SnSiGe5C (Pm, No. 6); DFT-LDA (remark: doubtful: it includes the strain energy of another functional's geometry); energy of mixing ΔE_mix (reference states: SnSi6C and SnGe6C, both in space group Pm): 13.35 meV atom⁻¹